DFT results

Compound	Symmetry	Case	Theory	Spin density integrated over the atom's Voronoi cell [electrons]
monoclinic HfO2	P21/c	Ti on Hf's site next to interstitial H, charge 0, spin 1/2, about C1 symmetry, nucleus: Hf with 7 O at 2.05 to 2.25 Å, 3.4 Å from the atom with the most spin	r²SCAN on HSE06 geometries	0.002